Calculated properties

At the harmonic transition-state theory on RPBE//rev-vdW-DF2 level, the splitting of surface-bound SiHCl3 into surface-bound SiHCl2 and Cl on the Ni/Si-terminated (111) face of NiSi already carrying 8.6 CO adsorbates per square nanometer (1.16 nm² cell) (remark: the surface itself rearranges; the barrier may be too high, as the path starts above the reactants' lowest state; the layer rearranges into a higher form than its reference, and a lower one may exist; further bonds break past the saddle; the reactant is unbound in this method, so this means little) shows a log10(kf/s⁻¹) at 200 °C of -21.8, a log10(kf/s⁻¹) at 300 °C of -15.8 and a log10(kf/s⁻¹) at 400 °C of -11.6.
At the r2SCAN level, the strontium-nitrogen pair (Sr_Hf–N_O) in HfZrO4 (Pc) (polar orthorhombic phase, Hf and Zr in alternate (001) planes, charge +1, on the O site with 2 Hf at 2.04 to 2.13 Å and 1 Zr at 2.17 Å) (remark: such values missed their lab check) shows an O 1s binding energy shift relative to defect-free bulk in the initial-state approximation (single atom 4.3 Å from the defect centre) of 0.44 eV and an O 1s binding energy shift relative to defect-free bulk in the initial-state approximation (single atom 4.9 Å from the defect centre) of 0.36 eV.
According to r2SCAN, the zinc-germanium pair (Zn_Al–Ge_Al) in sapphire (Al2O3) (in its lowest form at each charge) (remark: the pair may not be bound; not checked against measurements) has a min eig(Pij), elastic dipole tensor, q = -2, EF − E_VBM = 0 (positive for expansion) of 11.1 eV, an intermediate principal value of the elastic dipole tensor (positive = expansive) for charge state -2, Fermi level at the VBM of 37.0 eV and a maximum eigenvalue of the elastic dipole tensor Pij for q = -2 and EF = E_VBM (positive = expansive) of 41.3 eV.
According to HSE06 on r²SCAN+rVV10 geometries, 2H-MoS2 (P63/mmc) with P on 1.56% of the S sites (5.8×10²⁰ cm⁻³) (bulk layered crystal, periodic array of neutral dopants, at the undoped r2SCAN+rVV10 lattice, no spin-orbit coupling) (remark: not checked against measurements) has an Ω_cell × rms hole–dopant matrix element Mkk′ for k and k′ 0.57 Å⁻¹ apart at 0.48 eV from the band edge of 140 eV Å³.
According to LDA on r²SCAN+rVV10 geometries, a free-standing (101) film of 6 cation layers cut from tetragonal (P42/nmc) ZrO2 (indexed on a 3.6 × 3.6 × 5.2 Å cell, bare, doped with 2 Ga for Zr and 1 O vacancy per 45 Å² cell, dopants in the second cation layer) (remark: not checked against measurements) has a solution energy per Ga, taking up β-Ga2O3 and giving off monoclinic ZrO2 of 0.624 eV per Ga and a dopant-induced shift in the vacuum-level step ΔE_vac (dopant side minus far side) of -0.20 eV.
According to DD-RSH-CAM, Mn on B's site in cubic BAs (F-43m) has a shortest Mn–As bond length, q = +1 of 2.35 Å, a displacement of Mn from the lattice site in charge state +1 of 0.05 Å, a shortest Mn–As bond length, q = 0 of 2.32 Å, a displacement of Mn from the lattice site in charge state 0 of 0.02 Å, a shortest Mn–As bond length, q = -1 of 2.30 Å and a displacement of Mn from the lattice site in charge state -1 of 0.04 Å.
At the transition-state theory with Eckart tunneling on CCSD(T)//ωB97X-D3(BJ) level, the gas-phase protolysis Ti(OH)3Cl + H2O → Ti(OH)4 + HCl (remark: the same calculation in ωB97M-V missed its lab check on rates; its basis overbinds saddles with such heavy atoms, so the barrier is probably too low) shows a decadic logarithm of the reaction rate constant in cm³ per molecule per second at 100 °C in the high-pressure limit of -17.7, a decadic logarithm of the reaction rate constant in cm³ per molecule per second at 200 °C in the high-pressure limit of -16.9, a decadic logarithm of the reaction rate constant in cm³ per molecule per second at 300 °C in the high-pressure limit of -16.3 and a decadic logarithm of the reaction rate constant in cm³ per molecule per second at 400 °C in the high-pressure limit of -15.9.
At the r²SCAN ΔSCF on r²SCAN+rVV10 geometries level, a C atom (bonded to 2 H, C and S) of intact adsorbed EtSH on bare Pt(111) (coverage 0.94 per nm²) (remark: not checked against measurements) shows a core-level C 1s binding-energy shift (relative to C bonded to 2 H, C and S in gaseous EtSH, after adding the adsorbate-free surface's work function) of -0.86 eV, an initial-state part of the C 1s shift (relative to C bonded to 2 H, C and S in gaseous EtSH, after adding the adsorbate-free surface's work function) of 1.64 eV and a final-state (screening) part of the C 1s shift (relative to C bonded to 2 H, C and S in gaseous EtSH, after adding the adsorbate-free surface's work function) of -2.50 eV.
At the harmonic transition-state theory on r²SCAN+rVV10//rev-vdW-DF2 level, the reaction MoOCl4* → MoOCl3* + Cl* on Si-terminated tetragonal MoSi2(112) precovered with 6.5 Cl per nm² (1.24 nm² cell) (remark: the same calculation in rev-vdW-DF2 missed its lab check on clean surfaces' barriers; the saddle has no imaginary mode on a rigid slab; the surface itself rearranges; the layer rearranges into a higher form than its reference, and a lower one may exist; may include a further rebuilding of the surface; any barrier to entering the layer is left out; may be too fast, as any rise to the separated fragments isn't counted) shows a decadic logarithm of the reactive sticking coefficient at 300 °C in the absence of blocking by the layer of -0.1.
At the TASK level, Si-on-Hf substitutional defect near the amorphous HfO2/amorphous In3GaZn2O8 heterointerface (2.5 Å into the amorphous HfO2 from interface 1, at a site bonded to 8 O) (remark: one site in one model; one charge is only metastable; the glass itself may hold the carrier; not converged with the cell's size; the same calculation in HSE06 missed its lab check) shows an E(+1/0) − EV, with EV of amorphous In3GaZn2O8 of -0.19 eV.
At the PBE0-D3(BJ)/SMD//B3LYP-D4 with 12 explicit outer waters level, the aqueous equilibrium [Bi(C2O4)(H2O)6]⁺ ⇌ [Bi(C2O4)(OH)(H2O)3] + 2 H2O + H⁺ (ligand, in any protonation state: oxalate) (remark: the same calculation in ωB97M-V/SMD missed its lab check; the method's mean absolute error on like measurements is 2.2 log units) shows an acid dissociation constant (pKa) at 25 °C of 4.4.
According to HSE06, Y on Ge's site in rutile GeO2 (P42/mnm) (charge 0, spin 1/2, about Cs symmetry, nucleus: Ge with 6 O at 1.83 to 1.96 Å, 1.96 Å from the atom with the most spin) (remark: the isotropic part lacks core polarization) has an isotropic ⁷³Ge hyperfine constant of 6.59 MHz and a b(⁷³Ge) (hyperfine tensor with A∥ = a + 2b) of 0.17 MHz.
According to r2SCAN, a free-standing 0.8 nm thick (110) film of orthorhombic TiSi2 (Cmcm) (14 atomic layers, both faces Si-terminated and cut 0.40 Å above the next Si layer, 300 K, current along [001]) (remark: not checked against measurements) has a width-normalized ballistic conductance at ΔEF = -0.2 eV of 5.67 G₀/nm, a width-normalized ballistic conductance at ΔEF = -0.1 eV of 4.95 G₀/nm, a width-normalized ballistic conductance at ΔEF = +0.1 eV of 4.10 G₀/nm and a width-normalized ballistic conductance at ΔEF = +0.2 eV of 3.50 G₀/nm.
According to optB88-vdW//rev-vdW-DF2, CH3CHOH adsorbed on the (0001) surface of Ru precovered with 3.1 Me-amd per nm² (1.59 nm² cell, Me-amd: N,N'-dimethylacetamidinate) (remark: the same calculation in rev-vdW-DF2 missed its lab check on clean surfaces; the clean surface's cell may differ in width) has an adsorption energy penalty vs. the clean surface (positive = weaker binding) of 0.82 eV.
At the r²SCAN ΔSCF on r²SCAN+rVV10 geometries level, a C atom (in C2H3O2; bonded to 2 O and C) of reacted acetic acid (split into C2H3O2 (on Zn) and H (on O)) on wurtzite (B4) ZnO with a bare (10-10) surface (coverage 0.75 per nm²) (remark: not checked against measurements; other products may be lower) shows a C 1s BE shift due to initial-state effects (ref. C bound to 2 O and C in AcOH vapour) of 0.27 eV.
According to DD-RSH-CAM + a hydrogenic model with r²SCAN's band mass, an erbium-on-magnesium substitution (Er_Mg) in cubic MgZn7Se8 (F-43m) (an ordered alloy) (remark: this method missed its lab check; 4f levels left out) has a transition level ε(+/0) measured from the VBM of 3.18 eV and a transition level ε(+/0) measured down from the CBM of 0.02 eV.
At the r2SCAN level, the fluorine-magnesium pair (F_i–Mg_Si) in 4H-SiC (4H polytype, charge +1, C1 but nearly Cs symmetry, local vibrational mode: the 2nd highest of 5, mostly of atoms other than the defect's F and Mg, in a phonon gap) (remark: the ground state's spin is unsure) shows a fraction of the mode's kinetic energy on a C atom 2.23 Å from the defect's Mg atom of 0.33, a fraction of the mode's kinetic energy on a C atom 2.02 Å from the defect's Mg atom of 0.29, a fraction of the mode's kinetic energy on a Si atom 2.54 Å from the defect's Mg atom of 0.09 and a mode kinetic energy fraction on the defect Mg of 0.04.
According to HSE06, near-interface O interstitial in the o-Hf0.5Zr0.5O2(100)/a-SiO2 stack (4.8 Å into the amorphous SiO2 from interface 1, bonded to 2 Si at charge 0, bonded to 2 Si at charge -2) (remark: one site in one model; the defect moves or rebonds away from this site; its depth differs with its charge) has a total spin magnetization in charge state -1 of 1 μ_B, a length of the shortest bond formed by the O atom, with Si, charge state -1 of 1.597 Å, an IAO-based partial atomic charge on O at total charge -1 of -0.92 e and a Hirshfeld spin on the main spin-bearing atom, O, q = -1 of 0.69 μ_B.
At the BEEF-vdW on rev-vdW-DF2 geometries level, an ordered monolayer of the thiol C12H10S (R-SH → RS* + H*, R = biphenyl-4-yl, H* on a surface anion) on bare rutile SnO2(110) (3.11 molecules per nm², 2 per cell) (remark: this kind of calculation missed its lab check; sensitive to the slab's thickness; such changes were mostly too negative) shows a surface-dipole contribution to the work function change on coating (vacuum-level step, no band bending) of -1.22 eV.
According to r²SCAN on r²SCAN+rVV10 geometries, a surface O atom (bonded to Cu, and to C and Al of the adsorbate; 1.2 Å above the adsorbate-free surface's top heavy atom) beside reacted AlMe3 (split into CH3Al (on O), CH3 (on O) and CH3CuO (with CuO from the slab, with no bond to the surface)) on clean Cu2O(111) surface (coverage 0.81 per nm²) (remark: another termination may be more stable; the surface is metastable, as it has a lower form; includes a rearrangement of the slab; other products may be lower) has a ground-state partial charge on O from Bader analysis of -1.34 e and a q_Bader(O) with the core hole (hole charge included) of -0.79 e.
At the HSE06 level, the sulfur-arsenic pair (S_O–As_Si) in alpha-quartz SiO2 (P3_221) (in its lowest form at each charge) (remark: not checked against measurements) shows a transition level ε(0/-) measured from the VBM of 4.28 eV, a pressure derivative of the (0/-1) level position above the valence-band maximum of -1 meV/GPa and a ∂(E_CBM − ε(0/-1))/∂P of 106 meV/GPa.
According to RPBE ΔSCF on r²SCAN+rVV10 geometries, an F atom (bonded to C) of intact adsorbed CF2 on half-monolayer (2×1) phase of O in triply coordinated sites on Mo(110) (coverage 0.89 per nm²) (remark: not checked against measurements) has a F 1s binding energy shift relative to F bonded to C in gas-phase CF2 (work function of the adsorbate-free surface added) of -4.77 eV.
At the HSE06 on r²SCAN geometries level, an O atom (bonded to 2 Ga and 1 Zn; 3.15 Å from the defect) at interstitial H (charge -1; as a hydroxyl; nearest metals Zn at 2.3 Å, Zn at 2.7 Å, Zn at 2.7 Å, Ga at 2.8 Å and In at 2.8 Å) in amorphous In-Ga-Zn-O (In:Ga:Zn = 1:1:4) (remark: such values missed their lab check; a learned potential made the glass; metals trap two of the electrons, and in HSE06 such forms are almost never as stable as charge +1; includes a lasting rearrangement of the glass) shows a ¹⁷O quadrupolar coupling constant C_Q of 4.61 MHz.
According to HSE06, an O vacancy with added N near the interface of amorphous HfO2 on amorphous SiO2 (5.5 Å into the amorphous HfO2 from interface 1) (remark: one site in one model; the defect moves or rebonds away from this site) has a total spin magnetization in charge state +4 of 1 μ_B, a length of the shortest bond formed by the N atom, with O, charge state +4 of 1.305 Å, an IAO-based partial atomic charge on N at total charge +4 of 0.09 e and a Hirshfeld spin on the main spin-bearing atom, N, q = +4 of 0.51 μ_B.